First-principles data

With r2SCAN, we obtain for F₆ScY (space group Fm3̄m) a calculated VBM–CBM gap of 7.6 eV. With HSE06, we obtain for Mn₂N₃P (space group Cmc2₁) a calculated VBM–CBM gap of 3.6 eV. Calculations on Ca₂GaLaS₅ (space group P4/mmm) with r2SCAN yield a calculated VBM–CBM gap of 0.9 eV. Calculations on B₂InMoO₆ (space group C2/c) with HSE06 yield a calculated VBM–CBM gap of 3.2 eV. With HSE06 with spin-orbit coupling, we obtain for PbSe₃Sn (space group Pnma) a calculated VBM–CBM gap of 1.0 eV. With r2SCAN, we obtain for Ba3Ni3As4 (space group C2/c) a calculated VBM–CBM gap of 0.0 eV. Calculations on NiP2Se7 (space group P-1) with r2SCAN+rVV10 yield a calculated VBM–CBM gap of 0.5 eV. With HSE06, we obtain for NiAs-type vanadium monotelluride (space group P6₃/mmc) a calculated VBM–CBM gap of 1.1 eV. With HSE06, we obtain for NaLiBeS2 (space group P3m1) a calculated VBM–CBM gap of 4.2 eV. Calculations on Fe₂O₅Zr (space group C2/c) with HSE06 yield a calculated VBM–CBM gap of 3.7 eV. Calculations on C₂CuF₁₂Fe₂GeO₄ (space group P1̄) with r2SCAN+rVV10 yield a calculated VBM–CBM gap of 1.1 eV. Calculations on Ga₂Ge (space group P2/c) with r2SCAN yield a calculated VBM–CBM gap of 0.0 eV. Calculations on MgBe8C3N2 (space group P-3m1) with HSE06 yield a calculated VBM–CBM gap of 2.3 eV. Calculations on Mo₂NiO₇ (space group Pa3̄) with r2SCAN+U+rVV10 yield a calculated VBM–CBM gap of 3.5 eV. Calculations on In₂Te₅V₂ (space group P6₃/mmc) with r2SCAN+rVV10 yield a calculated VBM–CBM gap of 0.0 eV. With r2SCAN+U, we obtain for Zn3VO5 (space group C2) a calculated VBM–CBM gap of 1.1 eV. With HSE06, we obtain for Br₃HMn₄Te₂ (space group P2₁) a calculated VBM–CBM gap of 1.0 eV. Calculations on MnO₂Ti (space group I4₁/amd) with r2SCAN+U yield a calculated VBM–CBM gap of 0.0 eV. With GW (G0W0 from HSE06), we obtain for CdK₂O₃ (space group Cc) a calculated VBM–CBM gap of 4.4 eV. With r2SCAN, we obtain for Co₄FeY (space group F4̄3m) a calculated VBM–CBM gap of 0.0 eV. Calculations on Ga₂O₅Sn₂ (space group P2₁/c) with r2SCAN yield a calculated VBM–CBM gap of 0.7 eV. Calculations on Si₇V₅W₄ (space group I222) (non-spin-polarized) with r2SCAN yield a calculated VBM–CBM gap of 0.0 eV. With r2SCAN, we obtain for Na3TbHfO5 (space group C2/m) (remark: 4f levels left out) a calculated VBM–CBM gap of 5.0 eV. With r2SCAN+rVV10, we obtain for CuGaGeP₃ (space group P1̄) a calculated VBM–CBM gap of 0.0 eV.